DFT results

compound, space group, system, theory, ionization energy [eV]
(101)-oriented BeCu₂I₄ surface, I4̄2m, 5.3 Å film, HISS+SOC, 6.54
CrAsTe, P213, "(001) surface, 9.4 Å film", r²SCAN, 4.98
Hf₃TiS₄Se₄, Cm, "freestanding sheet, 1 layer", rev-vdW-DF2, 5.82
Li3CeBi2, P-3m1, "(10-10) surface, 12.1 Å film", SCAN+rVV10, 3.86
(100)-oriented Na₅GaGe₂ surface, P2₁/m, 11.1 Å film, r2SCAN+SOC, 2.49
(101)-oriented Hg₂SiS₄ surface, I4̄2m, 5.0 Å film, GGA-PBEsol, 6.27
(112̄0)-oriented barium zinc oxysulfide surface, P3m1, 8.0 Å film, LDA, 4.64
WSTe, -, "point defect S_W⁰ (6-fold site) in a sheet, 36-atom cell", optB86b-vdW, 4.89
SrHOI, P63mc, "(11-20) surface, 8.4 Å film", r²SCAN, 6.03
(010)-oriented calcium zirconate surface, Cmcm, 10.3 Å film, r²SCAN, 3.26
(100)-oriented K₂CdGeO₄ surface, I4̄, 11.8 Å film, r2SCAN+D3(BJ)-ATM, 5.89
(010)-oriented Hg₃S₂Se surface, Cmc2₁, 10.9 Å film, BEEF-vdW, 5.75